{"compound": "InGaZnO4 (amorphous, low density, 5.53 g/cm³)", "system": "Zn atom (bonded to 5 O; 3.85 Å from the defect) at interstitial H (charge +1; as a hydroxyl; nearest metals In at 2.6 Å, In at 2.7 Å, Zn at 2.8 Å, Zn at 3.0 Å and In at 3.1 Å)", "method": "LAK on r2SCAN geometries", "remark": "such values missed their lab check; a learned potential made the glass", "quadrupole coupling C_Q of ⁶⁷Zn [MHz]": -15.4}